formula, space group, functional, DOS at E_F with SOC [per eV per atom]
HfTiMoZn, P4mm, r2SCAN, 0.86
Tl3Pb2PuTe6, #12, r²SCAN+rVV10, 0.51